amorphous SiO2 surface bearing 4.1 Si-CH3 groups per square nanometer, etch step (*O)2Si(CH3)2 + H2O(g) → (*O)2Si(CH3)(OH) + CH4(g) (H2O replacing CH3), reacting Si: initial d(Si-O) = 1.64, 1.65 Å, d(Si-C) = 1.84, 1.85 Å, 1.85 Å bond broken, 1.45 nm² supercell
functional: transition-state theory on HSE06-D3(BJ)//r2SCAN+rVV10
remark: r2SCAN+rVV10 missed its lab check on barriers; may include the release of crowding strain; one patch of a glass that a learned potential made; one site of one small amorphous model
log10 of the rate constant in s⁻¹ for passage from the adsorbed state through the TS at 25 °C: -27.1
log10 of the rate constant in s⁻¹ for passage from the adsorbed state through the TS at 250 °C: -10.7
log10 of the rate constant in s⁻¹ for passage from the adsorbed state through the TS at 600 °C: -2.1

Si(100)-2×1 fully terminated by H–Si–Si–H dimers, reaction Si-H* + TaF5 → Si-TaF4* + HF (ligand exchange on a hydrogen-ended surface), A_cell = 1.18 nm²
functional: transition-state theory on HSE06-D3(BJ)//r2SCAN+rVV10
remark: not checked against measurements
lg(k/s⁻¹) for passage over the barrier from the adsorbed state at 300 °C: -1.3
lg(k/s⁻¹) for passage over the barrier from the adsorbed state at 400 °C: 0.9

hydroxylated α-phase Al2O3(0001) at 15.3 bridging OH per nm², reaction O-H* + SiH3Me → O-SiH2Me* + H2 (first ligand exchange), A_cell = 1.37 nm²
functional: transition-state theory on r2SCAN+rVV10
remark: this method missed its lab check on barriers; a higher saddle may lie on the way
lg(k/s⁻¹) for passage over the barrier from the adsorbed state at 300 °C: 0.9
lg(k/s⁻¹) for passage over the barrier from the adsorbed state at 400 °C: 2.4

clean AlN(000-1)-(2×2) surface with Al adatoms, reaction AlCl3(g) → AlCl2* + Cl* (dissociative adsorption; AlCl2 goes to the N rest atom and Cl to the Al adatom) at an adatom and the nearest rest atom (bare Al and bare N), A_cell = 1.00 nm²
functional: transition-state theory on HSE06-D3(BJ)//r2SCAN+rVV10
remark: r2SCAN+rVV10 missed its lab check on barriers
lg(k/s⁻¹) for passage over the barrier from the adsorbed state at 1100 °C: 11.4
lg(k/s⁻¹) for passage over the barrier from the adsorbed state at 1350 °C: 11.7
lg(k/s⁻¹) for passage over the barrier from the adsorbed state at 1600 °C: 11.9

β-Si3N4(0001) with 6.0 × 10¹⁴ NH2/cm² and 6.0 × 10¹⁴ NH/cm², etch step (*N)SiF3 + HCl(g) + NH3(g) → *NH + NH3(g) + SiClF3(g) (HCl breaking the last Si-N back bond, with NH3 as the proton's relay; once the site has reacted with 2 HF), A_cell = 1.50 nm²
functional: transition-state theory on HSE06-D3(BJ)//r2SCAN+rVV10 with a CCSD(T) cluster correction
remark: r2SCAN+rVV10 missed its lab check on barriers; a higher saddle may lie on the way; a proton is already shared or passed in the adsorbed state
log10 of the rate constant in s⁻¹ for passage from the adsorbed state through the TS at 25 °C: -10.3
log10 of the rate constant in s⁻¹ for passage from the adsorbed state through the TS at 250 °C: -0.6
log10 of the rate constant in s⁻¹ for passage from the adsorbed state through the TS at 600 °C: 4.6

clean c(4×4)α-reconstructed GaAs(001) surface, reaction GaCl3(g) → GaCl2* + Cl* (dissociative adsorption; GaCl2 goes to the As atom and Cl to the Ga atom) at the two atoms of one dimer (bare Ga and bare As), site: central dimer of a block, cell area: 1.28 nm²
functional: transition-state theory on RPBE//r2SCAN+rVV10
remark: r2SCAN+rVV10 missed its lab check on barriers
common logarithm of the rate constant in s⁻¹ for the adsorbed reactant to cross the barrier at 400 °C: 10.2
common logarithm of the rate constant in s⁻¹ for the adsorbed reactant to cross the barrier at 550 °C: 10.6
common logarithm of the rate constant in s⁻¹ for the adsorbed reactant to cross the barrier at 700 °C: 10.9